| Crystal | Space group | Method | Result |
|---|---|---|---|
| trigonal Nb$_3$SeCl$_7$ | P3m1, no. 156 | r²SCAN with spin–orbit coupling | r2SCAN+SOC band gap 0.97 eV |
| tetragonal Ta$_4$SiP | P4/mcc, no. 124 | DFT-r2SCAN | average imaginary part of the interband relative permittivity (800–2500 nm) 35 |
| triclinic AgMnO$_3$ | P-1, no. 2 | r²SCAN+U | mean atomic volume 11.2 Å³/atom |
| hexagonal LaYPd$_4$Al$_2$ | P-6m2, no. 187 | DFT-r2SCAN | shear elastic modulus 35.6 GPa; E 95.4 GPa; negative ratio of transverse to axial strain 0.34; mass density 7.44 g/cm^3; B 98.1 GPa; universal anisotropy index A^U 0.19 |